Simulation summary

Compound, Space group, System, Theory, Remark, Result
YBiO2I2, -, "Te substituting for I (next to 1 Bi, 4 I, 4 O and 4 Y) in a sheet, 1 in 8", r²SCAN, doubtful, total spin moment m_s of the cell 0.333 μB; largest single-site spin moment (m_max) 0.208 μB
H₂CuFe₂As₂O₁₀, "P1̄, triclinic", "point defect Sn_As, 1/4 substitution", WC, not the ground state; doubtful, total spin moment m_s of the cell 17 μB; largest single-site spin moment (m_max) 4.004 μB
Bi₂SrO₄, "C2/m, monoclinic", "point defect Ca_Bi (site 2 of 2), 1/8 substitution", rVV10, -, total spin moment m_s of the cell 1 μB; largest single-site spin moment (m_max) 0.284 μB
chalcopyrite MgGeP₂, -, "point defect Ag_Ge, doped with 12.5% silver", r²SCAN, -, total spin moment m_s of the cell 3 μB; largest single-site spin moment (m_max) 0.314 μB
zircon (ZrSiO₄), -, "point defect Ta_Zr, 1/8 substitution", PBEsol+SOC, -, total spin moment m_s of the cell 0.977 μB; largest single-site spin moment (m_max) 0.678 μB; largest magnitude of the atomic orbital moment μ_L 0.220 μB
tetragonal SrHfO3, I4/mcm, "Ti substituting for Sr, 1 in 8", LDA, -, total spin moment m_s of the cell 2 μB; largest single-site spin moment (m_max) 1.390 μB
In2Ga2S3Se, R3m, "neutral In vacancy (site 2 of 2), 32-atom cell", rVV10, doubtful, total spin moment m_s of the cell 0.184 μB; largest single-site spin moment (m_max) 0.065 μB
zircon VLuO₄, -, "point defect W_Lu, 1/6 substitution", vdW-DF, -, total spin moment m_s of the cell 2.934 μB; largest single-site spin moment (m_max) 1.215 μB
Al₅InSb₆, "P3m1, trigonal", "point defect Pb_In, 1/4 substitution", B3PW91, doubtful, total spin moment m_s of the cell 0.500 μB; largest single-site spin moment (m_max) 0.105 μB
PtBa₃O₄, "I4/mmm, tetragonal", "neutral point defect V_Ba (4-fold site), calculated in a cell of 32 atoms", r²SCAN, -, total spin moment m_s of the cell 2 μB; largest single-site spin moment (m_max) 0.357 μB
LiYB4H16, P-42m, "neutral H interstitial, 44-atom cell", rev-vdW-DF2, -, total spin moment m_s of the cell 1 μB; largest single-site spin moment (m_max) 0.323 μB
Li4Ca2MgSi2N6, C2/m, "Bi substituting for Si, 1 in 4", LDA, -, total spin moment m_s of the cell 0.999 μB; largest single-site spin moment (m_max) 0.196 μB